Computed values

ωB97M-V//r2SCAN+rVV10 predicts that adsorbed CO on an unsupported MoSe2 monolayer (coverage 0.66 per nm², intact) (remark: not checked against measurements) has an adsorption energy (negative if bound) of -0.12 eV.
RPBE-D3//r2SCAN+rVV10 gives acetylacetone (enol) adsorbed on α-quartz SiO2(0001) with 9.7 F per nm² (coverage 0.70 per nm², intact) (remark: not checked against measurements) an adsorption energy (negative if bound) of -0.30 eV.
r2SCAN+rVV10 gives CoCp2 adsorbed on a free monolayer of WSe2 (coverage 0.66 per nm², intact) (remark: not checked against measurements; the gap nearly closes, so it's sensitive to the cell and method) an adsorption energy (negative if bound) of -0.50 eV.
r2SCAN+rVV10 predicts that EtNH2 adsorbed on bare monoclinic HfO2(-111) (coverage 0.76 per nm², intact) has an adsorption energy (negative if bound) of -1.69 eV.
HSE06-D3//r2SCAN+rVV10 gives H2O2 on GaN(0001) terminated by a 3:1 mix of NH2 and NH3 on the top Ga atoms (coverage 0.95 per nm², intact) (remark: not checked against measurements; the slab has an unscreened polarization field) an adsorption energy (negative if bound) of -0.45 eV.
optB88-vdW//rev-vdW-DF2 gives SiHCl3 on silicon-terminated tetragonal MoSi2(112) with a pre-existing CO coverage of 8.1 per nm² (1.24 nm² cell) (remark: the same calculation in rev-vdW-DF2 missed its lab check on clean surfaces; the surface itself rearranges; the layer rearranges into a lower form than its reference; an adsorbed state may be short-lived; the layer has a lower arrangement that the search missed; may include a further rebuilding of the surface) an adsorption energy (negative if bound) of -0.54 eV and a change in adsorption energy from the clean surface (positive if weaker) of -0.04 eV.
HSE06-D3//r2SCAN+rVV10 predicts that adsorption system of BCl3 on hydroxylated ZrO2(001) (monoclinic phase), 7.5 bridging OH nm^-2 (coverage 0.93 per nm², intact) (remark: not checked against measurements) has an adsorption energy (negative if bound) of -2.16 eV.
optB88-vdW//rev-vdW-DF2 predicts that Cl on TaSi2(10-12), Si-terminated and precovered with 11.8 Si adatoms/nm² (1.53 nm² cell) (remark: the same calculation in rev-vdW-DF2 missed its lab check on clean surfaces) has an adsorption energy (negative if bound) of -3.70 eV and a change in adsorption energy from the clean surface (positive if weaker) of -0.13 eV.
ωB97M-V//r2SCAN+rVV10 gives NO adsorbed on the hydroxylated bixbyite In2O3 (111) surface (3.4 bridging OH nm⁻²) (coverage 0.56 per nm², intact) (remark: not checked against measurements) an adsorption energy (negative if bound) of -0.23 eV.
rev-vdW-DF2 gives CH3CH2OH on Ru(0001) with 5.9 preadsorbed CH3 per nm² (1.02 nm² cell) (remark: this method missed its lab check on clean surfaces) an adsorption energy (negative if bound) of -0.48 eV.
r2SCAN+rVV10//rev-vdW-DF2 predicts that N2O* on hfac-precovered Rh(111) (1.3 hfac/nm²) (1.57 nm² cell, hfac: hexafluoroacetylacetonate) (remark: the same calculation in rev-vdW-DF2 missed its lab check on clean surfaces; the slab's lower magnetic state isn't used) has an adsorption energy (negative if bound) of -0.67 eV.
RPBE//rev-vdW-DF2 predicts that CH2CCH2 on Ni-terminated δ-Ni2Si(100) (b < a < c setting) with 8.6 SiCl nm⁻² preadsorbed (1.05 nm² cell) (remark: the same calculation in rev-vdW-DF2 missed its lab check on clean surfaces; the layer has a lower arrangement that the search missed) has an adsorption energy (negative if bound) of 0.12 eV.
r2SCAN+rVV10//rev-vdW-DF2 gives Si2H6 on the Si-terminated tetragonal WSi2(112) surface at an initial Cl coverage of 8.0 atoms/nm² (1.24 nm² cell) (remark: the same calculation in rev-vdW-DF2 missed its lab check on clean surfaces; the surface itself rearranges; the layer has a lower arrangement that the search missed; may include a further rebuilding of the surface) an adsorption energy (negative if bound) of -0.31 eV and a change in adsorption energy from the clean surface (positive if weaker) of 0.07 eV.
HSE06-D3//r2SCAN+rVV10 gives SiH3(NMe2) adsorbed on AlN(10-10), with one F on each top Al and one H on each top N (coverage 1.08 per nm², intact) (remark: not checked against measurements) an adsorption energy (negative if bound) of -0.59 eV.
optB88-vdW//rev-vdW-DF2 predicts that Si2H6 on Si-terminated CoSi2(111) with 0.7 iPr-DAD nm⁻² preadsorbed (1.49 nm² cell, iPr-dad: 1,4-diisopropyl-1,4-diazabutadiene) (remark: the same calculation in rev-vdW-DF2 missed its lab check on clean surfaces) has an adsorption energy (negative if bound) of -0.57 eV.
r2SCAN+rVV10//rev-vdW-DF2 gives Si2Cl6 adsorbed on Si-terminated C54-TiSi2(111) precovered with 3.3 (Cp) per nm² (1.82 nm² cell) (remark: the same calculation in rev-vdW-DF2 missed its lab check on clean surfaces) an adsorption energy (negative if bound) of -0.58 eV.
rev-vdW-DF2 predicts that SiH4 on NiSi(111), Ni/Si-terminated, precovered with EtCp at 1.9 nm⁻² (1.54 nm² cell) (remark: this method missed its lab check on clean surfaces; an adsorbed state may be short-lived) has an adsorption energy (negative if bound) of -0.30 eV.
rev-vdW-DF2//r2SCAN+rVV10 gives SiH2I2/β-Si3N4(0001) (clean surface) (coverage 0.67 per nm², intact) (remark: not checked against measurements; the surface is metastable, as it has a lower form; at best metastable, as a reacted form is lower in r2SCAN+rVV10) an adsorption energy (negative if bound) of -1.39 eV.
RPBE//rev-vdW-DF2 predicts that adsorbed Al(CH3)3 on the aluminum-terminated (001) surface of θ-phase CuAl2 precovered by 6.8 iodine atoms per square nanometer (1.46 nm² cell) (remark: the same calculation in rev-vdW-DF2 missed its lab check on clean surfaces; the surface itself rearranges) has an adsorption energy (negative if bound) of 0.14 eV.
rev-vdW-DF2//r2SCAN+rVV10 gives OH adsorbed on Si(111), with one OH on each top Si atom (coverage 0.87 per nm², intact) (remark: not checked against measurements; an idealized termination; a bond of the surface opens) an adsorption energy (negative if bound) of -2.80 eV.
optB88-vdW//rev-vdW-DF2 predicts that SiH3Cl on the Si-terminated (110) surface of Mo3Si precovered with 17.7 Mo/nm² (1.35 nm² cell) (remark: the same calculation in rev-vdW-DF2 missed its lab check on clean surfaces; an adsorbed state may be short-lived; it may split as it lands) has an adsorption energy (negative if bound) of -0.89 eV.
RPBE-D3//r2SCAN+rVV10 predicts that trisilylamine adsorbed on a free monolayer of WS2 (coverage 0.72 per nm², intact) (remark: not checked against measurements) has an adsorption energy (negative if bound) of -0.60 eV.
vdW-DF2 gives ZnEt2 adsorbed on bare Ag(111) (coverage 0.87 per nm², intact) (remark: the same calculation in r2SCAN+rVV10 missed its lab check) an adsorption energy (negative if bound) of -0.47 eV.
RPBE//rev-vdW-DF2 predicts that MoO2Br2 adsorbed on Mo(321) precovered with 7.2 CH3 per nm² (1.11 nm² cell) (remark: the same calculation in rev-vdW-DF2 missed its lab check on clean surfaces; the layer rearranges into a higher form than its reference, and a lower one may exist; the search may have missed a lower arrangement of the layer) has an adsorption energy (negative if bound) of -0.74 eV.
RPBE//rev-vdW-DF2 gives CH3 adsorbed on Si-terminated MnP-type RhSi(011) (axes b < a < c) precovered with 8.8 Cl per nm² (1.58 nm² cell) (remark: the same calculation in rev-vdW-DF2 missed its lab check on clean surfaces) an adsorption energy (negative if bound) of -1.08 eV and a change in adsorption energy from the clean surface (positive if weaker) of 1.17 eV.
ωB97M-V//r2SCAN+rVV10 gives HBr on InP(100)(2×2) terminated by P dimers carrying one H per dimer (coverage 0.72 per nm², intact) (remark: not checked against measurements; at best metastable, as a reacted form is lower in r2SCAN+rVV10) an adsorption energy (negative if bound) of -0.33 eV.
RPBE//rev-vdW-DF2 predicts that a single Cl atom bound to the Co/Si-terminated CoSi(100) slab already carrying 13.7 extra Si adatoms per nm² (1.17 nm² cell) (remark: the same calculation in rev-vdW-DF2 missed its lab check on clean surfaces) has an adsorption energy (negative if bound) of -3.45 eV and a change in adsorption energy from the clean surface (positive if weaker) of -0.44 eV.
RPBE-D3//r2SCAN+rVV10 gives CH4 adsorbate on hydroxylated α-phase Al2O3(1-102) with surface densities of 4.1 nm⁻² terminal OH and 4.1 nm⁻² bridging OH (coverage 0.82 per nm², intact) (remark: not checked against measurements) an adsorption energy (negative if bound) of -0.22 eV.
rev-vdW-DF2//r2SCAN+rVV10 gives atomic N adsorbed on bare tetragonal SrTiO3(001), TiO2-ended (coverage 0.83 per nm²) (remark: not checked against measurements; the real surface's reconstruction is left out; a bond of the surface opens) an adsorption energy (negative if bound) of -2.81 eV and an adsorption energy (against half a free N2 molecule) of 2.35 eV.
rev-vdW-DF2 gives SiMe3Cl adsorbed on Cu(100), with half a layer of Cl in fourfold hollows (c(2×2)) (coverage 0.99 per nm², intact) (remark: not checked against measurements) an adsorption energy (negative if bound) of -0.33 eV.
optB88-vdW//rev-vdW-DF2 gives AlCl2I adsorbed on Al-terminated D023-ZrAl3(110) (remark: the same calculation in rev-vdW-DF2 missed its lab check) an adsorption energy (negative if bound) of -2.32 eV and a formation energy (against Al(s), HCl(g), HI(g) and H2(g)) of -5.48 eV.
optB88-vdW//rev-vdW-DF2 gives adsorbed AlI3 on CoAl(110) (mixed Al/Co termination, PF3 precoverage 3.3 nm⁻²) (0.91 nm² cell) (remark: the same calculation in rev-vdW-DF2 missed its lab check on clean surfaces; an adsorbed state may be short-lived) an adsorption energy (negative if bound) of -2.18 eV.